HSE06-D3(BJ) gives the band of the symmetric Si-C stretch of CH3 bonded to Si (mixed with the symmetric Si-O stretch of O bonded to two Si; one mode per cell) at the reacting site before the step O-SiMe3* + SiCl4 → O-SiCl3* + SiMe3Cl (earlier: SiMe3(NMe2) binds at O-H and loses NMe2 as HNMe2) on α-cristobalite SiO2(101) with 4.9 single silanols per nm² (1.6 nm² cell) (remark: such values missed their lab check in r2SCAN+rVV10; less sure, as it couples to atoms that were held) an ω_harm of 604 cm-1.